[SG4] In4Cu (space group P4/nbm, no. 125), (001) slab, 17.3 Å thick film: D(E) averaged from about 0.2 eV below to about 0.2 eV above EF = 0.467 states/eV per atom
[SG4] PdMgCa, film with its surfaces parallel to the (100) planes, thickness ~14 Å, In replacing the outermost Mg atoms (remark: doubtful): D(E) averaged from about 0.2 eV below to about 0.2 eV above EF = 0.420 states/eV per atom
[r2SCAN] Ta2Ti2C3 (space group C2/m, no. 12), (001) slab, 10.4 Å thick film: D(E) averaged from about 0.2 eV below to about 0.2 eV above EF = 0.461 states/eV per atom
[HSE06] Ge3Te4 (space group C2/m, no. 12), (010) slab, 9.9 Å thick film: D(E) averaged from about 0.2 eV below to about 0.2 eV above EF = 0.212 states/eV per atom
[r2SCAN] SnCa3 (space group P63/mmc, no. 194), (0001) slab, 8.3 Å thick film: D(E) averaged from about 0.2 eV below to about 0.2 eV above EF = 0.437 states/eV per atom
[SCAN+rVV10] GaIrY (space group Pnma, no. 62), (001) slab, 11.5 Å thick film: D(E) averaged from about 0.2 eV below to about 0.2 eV above EF = 0.624 states/eV per atom
[r2SCAN] Hf3Pd5 (space group P4/mmm), (110) surface, 9.6 Å film: D(E) averaged from about 0.2 eV below to about 0.2 eV above EF = 0.589 states/eV per atom
[SCC-DFTB (tight binding)] Ag (space group Fm-3m), (311) surface, 8.6 Å film: D(E) averaged from about 0.2 eV below to about 0.2 eV above EF = 0.364 states/eV per atom
[r2SCAN] AuCo2Sc4, film with its surfaces parallel to the (0001) planes, about 14 Å thick, orientation given in the ordered crystal's axes, with zirconium in place of the outermost scandium: D(E) averaged from about 0.2 eV below to about 0.2 eV above EF = 0.544 states/eV per atom
[PBEsol] Pd4Pt5 (space group Immm, no. 71), (010) slab, 4.1 Å thick film: D(E) averaged from about 0.2 eV below to about 0.2 eV above EF = 2.743 states/eV per atom
[HISS] Mg4PdZn2 (space group R-3m), (0001) surface, 7.2 Å film (remark: doubtful): D(E) averaged from about 0.2 eV below to about 0.2 eV above EF = 0.283 states/eV per atom
[optB88-vdW] Rh2B, film with its surfaces parallel to the (001) planes, with a thickness of about 8 Å: D(E) averaged from about 0.2 eV below to about 0.2 eV above EF = 1.033 states/eV per atom
[LDA] AlFeMnMoV (space group R3m, no. 160), (11-20) slab, 8.1 Å thick film: D(E) averaged from about 0.2 eV below to about 0.2 eV above EF = 0.917 states/eV per atom
[PBEsol] NiCoAs (space group F-43m, no. 216), (110) slab, 3.8 Å thick film: D(E) averaged from about 0.2 eV below to about 0.2 eV above EF = 1.045 states/eV per atom
[HSE06] CoFe3 (space group P4/nmm, no. 129), (100) slab, 7.0 Å thick film: D(E) averaged from about 0.2 eV below to about 0.2 eV above EF = 0.329 states/eV per atom, spin polarization ratio near the Fermi energy = -36.39 %, maximum local spin moment = 3.358 μ_B
[r2SCAN] WV, film with its surfaces parallel to the (001) planes, roughly 9 Å in thickness, corresponding to a {110} face of the cubic parent: D(E) averaged from about 0.2 eV below to about 0.2 eV above EF = 0.838 states/eV per atom